{"formula": "clean Ru(0001) surface", "case": "C atom (bonded to O and S) of intact adsorbed COS, areal coverage of 0.99 per square nanometer", "xc": "r²SCAN on r²SCAN+rVV10 geometries", "remark": "at best metastable, as a reacted form is lower", "ground-state QTAIM charge of C [e]": 0.65, "net Bader charge of the core-ionized carbon atom, core-hole charge included [e]": -0.15, "core-hole-induced increase in the adsorbate's Bader electron count (overestimates CT)": 0.98}
{"formula": "HfO2(-111) (monoclinic, hydroxylated, 2.3 terminal OH + 2.3 bridging OH + 2.3 H2O per nm²)", "case": "C atom (in C5H7O2; bonded to 3 H and C; C-C 1.50 Å) of reacted acetylacetone (enol) (split into C5H7O2 (on Hf) and H (on O)), areal coverage of 0.76 per square nanometer", "xc": "r²SCAN on r²SCAN+rVV10 geometries", "remark": "other products may be lower", "ground-state QTAIM charge of C [e]": -0.06, "net Bader charge of the core-ionized carbon atom, core-hole charge included [e]": -1.13, "core-hole-induced increase in the adsorbate's Bader electron count (overestimates CT)": 0.10}